First-principles data

Compound & Symmetry & System & Functional & Remark & Result \\
\hline
ZnGaInO4 & P2/m & tungsten-vacancy pair (W_In–V_In), Ga and Zn ordered in rows, charge 0, on the In site with 6 O at 2.15 to 2.21 Å and the In site with 6 O at 2.17 to 2.23 Å & DFT (r2SCAN) & - & Bader charge on a single O atom at 3.6 Å from the defect centre -1.29 e; O Bader charge averaged over 2 atoms located 3.8 Å from the center of the defect -1.27 e; Bader charge on a single In atom at 4.2 Å from the defect centre 1.95 e; Bader charge on a single In atom at 4.3 Å from the defect centre 1.94 e; Bader charge on a single In atom at 4.8 Å from the defect centre 1.94 e \\
otherwise H-covered Si0.25Ge0.75(001)-2×1 & - & reaction Ge2H6(g) → GeH3* + GeH3* (dissociative adsorption) at the two atoms of one dimer (bare Si and bare Si), 2.51 nm² cell & RPBE//r2SCAN+rVV10 & not checked against measurements; one random arrangement of the alloy; other bonds change too; the product isn't quite the equation's & reaction energy ΔE, separated reactants → product -0.55 eV \\
polar o-HfO2 with 12.5% of the cations replaced by Ti & - & (111) film at -2% biaxial strain, one quasi-random Hf28Ti4O64 cell & r2SCAN+rVV10 & - & average transverse effective charge Z*T of Ti 5.19 e; average transverse effective charge Z*T of Hf 5.26 e; average transverse effective charge Z*T of O -2.62 e \\
gaseous LaBr3 & - & - & PBE0-D3(BJ) & - & r(La-Br) between the central atom and the ligand 2.726 Å; IAO atomic charge at the La centre 1.11 e; QTAIM charge on the central La 2.03 e \\
(110) MgF2 surface & - & reaction Mg(CH3)* + F* + Al(CH3)3(g) → Mg(CH3)2* + AlF(CH3)2(g) at a top Mg atom (originally bonded to 5 F), 1.58 nm² cell & HSE06-D3(BJ)//r2SCAN+rVV10 & not checked against measurements; a state may be metastable & ligand-uptake reaction energy 1.48 eV \\
β-Si3N4 & P63/m & chromium incorporated on the silicon sublattice (Cr_Si), charge -1, spin 3/2, about Cs symmetry, nucleus: Si with 4 N at 1.68 to 1.75 Å, 3.01 Å from the atom with the most spin & hybrid DFT (HSE06) & the isotropic part lacks core polarization & A_iso(²⁹Si) -5.42 MHz; anisotropic HF interaction constant b for ²⁹Si (defined by A∥ = a + 2b) -0.70 MHz \\
polar orthorhombic (Pca21) HfO2 with Gd on 6.25% of the cation sites and compensating vacancies on 1.56% of the O sites & - & (001) film at +2% biaxial strain, one quasi-random Hf30Gd2O63 cell & r2SCAN+rVV10 & not checked against measurements & average clamped static dielectric constant 23.6; out-of-plane static dielectric constant at fixed strain 24.4; mean electronic dielectric constant 4.67; clamped static relative permittivity along a (long axis) 20.2; εb at fixed strain (static) 26.1; polar-axis (c) static dielectric constant, strain-clamped 24.4 \\
a free-standing (110) film of 2 cation layers cut from rutile (P42/mnm) GeO2 & - & bare & HSE06 on r2SCAN+rVV10 geometries & not checked against measurements; the k-mesh can miss a band edge & ionisation energy (mean of both faces) 9.34 eV; mean electron affinity of the two faces 5.62 eV; calculated energy gap (counting any surface states) 3.72 eV \\
gaseous TiCl4(PMe3) & - & name: tetrachloro(trimethylphosphine)titanium & ωB97X-D3(BJ) & - & vibrational zero-point energy 3.312 eV \\
amorphous InGaZnO_x (In/Ga/Zn molar ratio 1/1/4) & - & O atom (bonded to 2 In and 1 Zn; to 2 In and 2 Zn without the defect; 2.25 Å from the defect) at interstitial H (charge -1; as H on metal; nearest metals Zn at 1.7 Å, In at 1.8 Å, Zn at 2.6 Å, Ga at 3.2 Å and Zn at 3.2 Å) & DFT (r2SCAN) & such values missed their lab check; a learned potential made the glass; usually not the lowest form at this charge; the sign means little, as η is near 1 & NQCC C_Q for ¹⁷O 4.22 MHz; electric-field-gradient (EFG) asymmetry η 0.92 \\
SiH2F* → SiHF* + H* on the Si-terminated C54-TiSi2(111) surface & - & - & rev-vdW-DF2 & - & length of the breaking Si-H bond in the transition state 1.86 Å; rigid-slab imaginary frequency at the first-order saddle point, given as a positive number 443 cm^-1; net QTAIM charge on the adsorbate in the transition state -0.40 e; E_ZPE(TS) − E_ZPE(IS) -0.08 eV \\
monoclinic ZrO2 & - & carbon-vacancy pair (C_O–V_O), charge +1, spin 1/2, on the O site with 4 Zr at a mean 2.21 Å and the O site with 3 Zr at a mean 2.09 Å, about C1 symmetry, nucleus: Zr with 6 O at 2.06 to 2.32 Å and 1 C at 2.39 Å, 2.39 Å from the atom with the most spin & hybrid DFT (HSE06) & this charge is never the stable one; the isotropic part lacks core polarization & Zr-91 spin-dipolar hyperfine constant A_dip (A∥ = A_iso + 2A_dip) -5.85 MHz \\
hydroxylated monoclinic HfO2(-111) at 2.3 terminal and 2.3 bridging OH per 100 Å², after adsorbing 4.6 HCl per 100 Å² & - & removal of one surface atom as HfCl4(g), 1.31 nm² cell & RPBE//r2SCAN+rVV10 & not checked against measurements; an upper bound & energy required for removal at the least strongly held site found, any ligands being taken from the surface 2.63 eV \\
anatase TiO2 & - & (001) film clamped to the lattice of SrVO3, space group I41/amd & r2SCAN+rVV10 & not checked against measurements & O weight at the valence band maximum (VBM) 0.97; fractional contribution of titanium to the conduction band edge 0.98 \\
NiMg2La & Cmcm & r2SCAN structure, axes a < c < b & PBEsol + Boltzmann transport with a constant mean free path & not checked against measurements & [ρ(B) − ρ(0)]/ρ(0) (orbital, B ⊥ J, mean of three axes, Bλ = 100 T nm) 3.4 %; [ρ(B) − ρ(0)]/ρ(0) (orbital, B ⊥ J, mean of three axes, Bλ = 1000 T nm) 81 %; orbital magnetoresistance with field parallel to current (average of three axes, B times mean free path = 100 T nm) 1.8 %; orbital magnetoresistance with field parallel to current (average of three axes, B times mean free path = 1000 T nm) 33 % \\
AlN(10-10), with one F on each top Al and one H on each top N & - & surface N atom (bonded to 4 Al; 2.5 Å below the surface's top heavy atom; one of 6 alike) & HSE06 ΔSCF on r2SCAN+rVV10 geometries & its lab check passed, but had no case like this & vacuum-referenced N 1s core-level binding energy calibrated against one experimental peak 403.68 eV; N 1s core-level shift with respect to the substrate line 0.11 eV \\
clean Mo(110) surface & - & reaction EtI → C2H5* + I* (EtI = iodoethane), 1.12 nm² cell & optB88-vdW//r2SCAN+rVV10 & not checked against measurements & reaction energy to the adsorbed products, relative to the separated reactants -3.26 eV \\
C substituting for Si at the coincidence interface of Si-terminated NiSi2(111) with Ti-terminated TiN(111) & - & one solute atom per 0.88 nm², matched at 7:12 surface cells, rotated by 10.9°, TiN strained by -2.8% and -2.8% & DFT (r2SCAN) & not checked against measurements; an idealized interface, with no sites tried inside the TiN & solute segregation energy to the energetically preferred site from a substitutional site in bulk NiSi2 (negative if bound) -2.16 eV \\
Si-site Ru at the (110) twin boundary in NiSi (MnP structure type) & - & one solute atom per 0.68 nm² & RPBE & not checked against measurements; a lower, rearranged form isn't counted; the fracture surfaces are metastable & effect of solute on work of separation, per solute atom, Rice-Wang (positive = cohesion-enhancing, negative = embrittling), without solute rearrangement to other surface sites -0.48 eV \\
amorphous InGaZnO_x (In/Ga/Zn molar ratio 1/2/1) & - & Ga atom (with a share of the trapped electrons; neighbours O at 1.85, 1.92 and 1.97 Å; nearest metal Zn at 2.44 Å; 1.44 Å from the defect) at an O vacancy holding one H (charge -1; as H on metal; the missing O was bonded to 3 Ga; nearest metals Ga at 1.4 Å, Zn at 2.0 Å, Ga at 2.3 Å, Zn at 3.0 Å and Ga at 3.2 Å) & LAK ΔSCF on r2SCAN geometries & not checked against measurements; a learned potential made the glass; metals trap two of the electrons, and in HSE06 such forms are almost never as stable as charge +1; without the cell's charged background, about 0.2 eV higher per unit of positive charge & XPS chemical shift ΔEb of the Ga 2p level relative to its mean in the defect-free film -0.59 eV \\
freestanding (210)-oriented film of rocksalt MgO (Fm-3m, 9 cation layers thick) & - & bare & PBEsol on r2SCAN+rVV10 geometries & not checked against measurements & surface energy per unit area (mean of both faces) 1.75 J/m2; energy relative to the bulk rock salt (Fm-3m) phase 474.6 meV per cation; absolute difference in E_vac between the top and bottom surfaces 0.00 eV \\
a single Ru adatom on bare GaN(10-10) & - & unreacted with the surface & r2SCAN+rVV10 & this method missed its lab check & binding energy relative to the free atom (positive = bound) 2.98 eV \\
H/Ru(0001) (1 ML, fcc hollow) & - & O atom (in C4H10AlO; bonded to C and Al, and to Ru of the surface) of reacted AlMe2(OiPr) (split into C4H10AlO (on Ru) and CH4 (with H from the slab, with no bond to the surface)), coverage 0.99 per nm² & r2SCAN on r2SCAN+rVV10 geometries & other products may be lower & ground-state partial charge on O from Bader analysis -1.34 e; final-state Bader charge of O, including the core-hole charge -0.82 e; gain in QTAIM electron population of the adsorbate due to the core hole (exaggerates the charge transfer) 0.45 \\
a-Al2O3 film on a-InGaZnO4 & - & interface 2 & TASK & one small model of the interface; the same calculation in HSE06 missed its lab check & VBM of a-InGaZnO4 referenced to the VBM of a-Al2O3 -0.03 eV; E_CBM(a-Al2O3) − E_CBM(a-InGaZnO4) 3.68 eV \\
Si/Ti co-substituted HfO2 (monoclinic, P21/c) with cation fractions of 3.12% and 3.12%, respectively & - & stress-free, one quasi-random Hf30SiTiO64 cell & r2SCAN+rVV10 & - & average clamped static dielectric constant 17.9; smallest principal static relative permittivity, strain-clamped 14.8; intermediate principal static κ at fixed strain 18.3; maximum principal value of the clamped static dielectric tensor (constant strain) 20.6 \\
gas-phase oxidative addition Ir(MeCp) + H2O → IrH(MeCp)(OH) & - & - & PBE0-D3(BJ)//ωB97X-D3(BJ) & the same calculation in ωB97M-V missed its lab check on transition metals' reaction enthalpies; strong spin-orbit coupling is left out & ΔH of reaction at 298 K -270.7 kJ mol⁻¹ \\
the reaction WO* → W* + O* on Si-terminated tetragonal WSi2(112) & - & - & harmonic transition-state theory on optB88-vdW//rev-vdW-DF2 & the same calculation in rev-vdW-DF2 missed its lab check on barriers; the surface itself rearranges; the saddle has no imaginary mode on a rigid slab; a much lower path may exist & log10 of the site-normalized backward rate constant in s⁻¹ at unit coverages, 300 °C 6.8 \\
gaseous Ti(iPr)(OMe)3 & - & name: isopropyltrimethoxotitanium & ωB97M-V//ωB97X-D3(BJ) & - & contribution of carbon 2p atomic orbitals to the molecular orbital that loses an electron on vertical ionization 55 %; contribution of titanium 3d atomic orbitals to the molecular orbital that loses an electron on vertical ionization 20 %; contribution of hydrogen 1s atomic orbitals to the molecular orbital that loses an electron on vertical ionization 14 %; rms radius of the hole orbital for vertical ionization 1.6 Å \\
amorphous InGaZnO_x (In/Ga/Zn molar ratio 5/1/3) & - & O atom (bonded to 2 In and 1 Zn; to 2 In and 2 Zn without the defect; 2.40 Å from the defect) at an O vacancy (charge +2; the missing O was bonded to 3 In and 1 Zn; nearest metals In at 2.3 Å, In at 2.3 Å, Zn at 2.6 Å, In at 2.6 Å and In at 3.7 Å) & DFT (r2SCAN) & such values missed their lab check; a learned potential made the glass & NQCC C_Q for ¹⁷O 4.13 MHz; electric-field-gradient (EFG) asymmetry η 0.88 \\
amorphous Al2O3 with 7.2 F atoms/nm² & - & surface O atom (bonded to Mo of the adsorbate; 1.6 Å above the adsorbate-free surface's top heavy atom) beside reacted MoF6 (turned into F6MoO (with O from the slab, on Al)), coverage 0.90 per nm² & r2SCAN+rVV10 & one small patch, and a learned potential made the glass; the surface is metastable, as it has a lower form; other products may be lower & O–Mo(ads) bond length 1.64 Å \\
a free-standing (101) film of 6 cation layers cut from tetragonal (P42/nmc) ZrO2 & - & indexed on a 3.6 × 3.6 × 5.2 Å cell, 1×2 cell, bare, doped with 2 Y for Zr and 1 O vacancy per 91 Å² cell, dopants in the outermost cation layer & r2SCAN+rVV10 & not checked against measurements & ⟨ECoN⟩ of Y 6.45; mean distance from Y to its bonded neighbours 2.336 Å; average Bader charge of Y 2.26 e; smallest yttrium–yttrium spacing 7.13 Å; minimum Y–oxygen vacancy separation 4.12 Å; average change in host bond vectors far from the dopant sites 0.03 Å \\
gaseous W(NH2)2⁺ & - & quartet, cation of: diamidotungsten & PBE0-D3(BJ)//ωB97X-D3(BJ) & the doublet is spin-contaminated, so the true gap may differ much & electronic energy of the S = 1/2 state relative to the S = 3/2 state 0.45 eV \\